Computed values

Task: estimate the HSE06 + SOC result for BaAu₂SnSe₃S (P1, #1).
Answer: intrinsic σ/τ at 600 K 1.2e-05 ×10¹⁸ per Ω m s and intrinsic σ/τ at 900 K 0.0015 ×10¹⁸ per Ω m s

Q: What does r2SCAN+U give for MnIn₂F₆ (P1̄, #2) (at 300 kelvin)?
A: The phonon frequency at 50% of cumulative κ_lat (grain size 100 nm) is 55 cm-1 and the phonon frequency at 90% of cumulative κ_lat (grain size 100 nm) is 248 cm-1.

Q: What does HSE06 + SOC give for n-type conduction in AgInGeS₄ (I4̄, #82)?
A: The Seebeck coefficient at 600 K and a carrier concentration of 1e+18 cm⁻³ is -415 uV/K, the Seebeck coefficient at 600 K and a carrier concentration of 1e+19 cm⁻³ is -224 uV/K and the Seebeck coefficient at 600 K and a carrier concentration of 1e+20 cm⁻³ is -77 uV/K.

Q: What does r2SCAN+rVV10 give for Zn2Sn2As3P (C2) (at 600 K)?
A: The cubic anharmonic force as a percentage of the harmonic force at classical thermal displacements is 25, the four-phonon share of heat-carrying phonon scattering in per cent is 18 and the wave-like tunneling share of κ_L in percent is 2.